DFT results

Task: estimate the r²SCAN+U result for monoclinic lithium nickel niobium oxide LiNi3NbO6 in C2.
Answer: volume 10 Å³ per atom

Task: estimate the DFT-HSE06 result for Hg2ZnTe2Cl2 in I212121.
Answer: calculated band gap 2.4 eV

Q: What does DFT-r2SCAN give for cubic manganese nickel rhodium germanide MnNiRhGe in F-43m?
A: The net magnetic moment is 1.2 μB per atom.

Task: estimate the PBEsol+DMFT at 600 K result for tetragonal calcium iron nitride CaFeN2 in I-42d (double counting: following, kelvin: 600).
Answer: magnetic ions' share of the states at the poorer edge of the gap by DMFT, taken as 0 if there is no gap or a wide band sets it 0.0 % and mean lasting moment of the Fe atoms by DMFT 1.1 μB

Task: estimate the DFT-HSE06 result for cubic Cs-K-Bi compound CsK2Bi in F-43m.
Answer: calculated band gap 0.6 eV

Q: What does r²SCAN+U+rVV10 give for tetragonal rubidium nickel manganese bromide Rb2NiMnBr6 in P4/mbm?
A: The volume is 28 Å³ per atom.

Task: estimate the DFT-r2SCAN result for orthorhombic manganese iridium nitride Mn6Ir2N in Pmma.
Answer: calculated band gap 0.0 eV

Task: estimate the DFT-r2SCAN result for perovskite rubidium manganese fluoride in Pm-3m.
Answer: density 4.32 g/cm³, energy above competing phases -36 meV/atom and cohesive energy 4.33 eV/atom
Measurements on it find a density of 4.31 g/cm³.

Q: What does DFT-r2SCAN give for trigonal Ge1 I2 Sb1 in P3m1?
A: The density is 4.99 g/cm³, the energy above competing phases is 37 meV/atom and the cohesive energy is 2.45 eV/atom.

Task: estimate the DFT-HSE06 result for cubic cesium copper rhodium bromide Cs2CuRhBr6 in Fm-3m.
Answer: calculated band gap 1.0 eV

Task: estimate the r²SCAN+rVV10 result for NaBaBi in F-43m.
Answer: net magnetic moment 0.0 μB per atom

Q: What does DFT-HSE06 give for monoclinic ordered Hf0.5Ti0.5F4 in C2/c?
A: The calculated least direct gap is 6.28 eV.

Task: estimate the r²SCAN+D4 result for trigonal Cu1 Ge1 I3 in P3m1.
Answer: density 5.28 g/cm³ and energy above competing phases 36 meV/atom

Q: What does DFT-PBE give for Cs2KTbF6 in Fm-3m?
A: The density is 4.29 g/cm³ and the energy above competing phases is -33 meV/atom.

Task: estimate the DFT-PBEsol result for rhombohedral La-Ni compound LaNi3 in R-3m.
Answer: calculated band gap 0.0 eV

Q: What does DFT-PBE give for Ni3Pt in I4/mmm?
A: The largest atomic moment is 0.74 μB, the magnetisation is 0.58 T, the size of the spin polarisation at Fermi level is 74 % and the lead of parallel spins over the best other order is 39 meV per magnetic atom.
In the lab, Ni0.75Pt0.25 (alloy) shows a saturation moment per atom of 0.44 μB.

Q: What does a learned potential, on a structure that the potential relaxed and DFT didn't give for tetragonal cesium copper indium selenide CsCu2InSe3 in P4_2/mmc?
A: The volume by a learned potential, on a structure that it relaxed and DFT didn't is 25.49 Å³ per atom, the formation energy by a learned potential, on a structure that it relaxed and DFT didn't is -0.634 eV per atom and the energy above rivals by a learned potential, on a structure that it relaxed and DFT didn't is 118 meV per atom.

Task: estimate the DFT-r2SCAN result for β-molybdenum trioxide in P2_1/c.
Answer: net magnetic moment 0.0 μB per atom

Task: estimate the DFT-r2SCAN result for hexagonal Ge1 Ni3 Pt3 Si2 in P-62m (non-spin-polarized).
Answer: shear modulus 56 GPa and Young's modulus 156 GPa

Task: estimate the r²SCANh result for hexagonal lead fluoride in P6_3mc.
Answer: net magnetic moment 0.0 μB per atom

Task: estimate the DFT-PBE result for NaAlI4 in F222.
Answer: formation energy -0.9 eV per atom

Q: What does DFT-r2SCAN give for Rb2Fe4O7 in P-31m?
A: The volume is 13 Å³ per atom.

Task: estimate the DFT-r2SCAN result for SrPdTl2 in Cmcm.
Answer: formation energy -0.5 eV per atom

Q: What does r²SCAN+D3 give for monoclinic I1 Ir1 Te1 in P2_1/m?
A: The formation energy is -0.2 eV per atom.

Task: estimate the DFT-r2SCAN result for tetragonal Cs-Ag-Au compound Cs4Ag3Au in P4/mmm.
Answer: formation energy 0.0 eV per atom

Task: estimate the DFT-r2SCAN result for monoclinic B1 Na1 Se2 in C2/m.
Answer: density 2.99 g/cm³

Q: What does DFT-r2SCAN give for tetragonal thallium nickel selenide TlNi2Se2 in I4/mmm?
A: The formation energy is -0.3 eV per atom.

Task: estimate the DFT-r2SCAN result for tetragonal C1 N1 Th2 in I4_1/amd.
Answer: formation energy -1.1 eV per atom

Q: What does DFT-r2SCAN give for monoclinic lithium tin sulfide Li2SnS3 in C2/c?
A: The formation energy is -1.0 eV per atom.

Task: estimate the DFT-HSE06 result for monoclinic lanthanum lutetium sulfide LaLu3S6 in P2_1/m.
Answer: calculated least direct gap 1.78 eV

Task: estimate the DFT-r2SCAN result for trigonal molybdenum gallium germanide MoGaGe in P3_212.
Answer: bulk modulus 175 GPa

Q: What does DFT-PBE give for Cs2Zn3S4 in Ibam?
A: The formation energy is -1.0 eV per atom.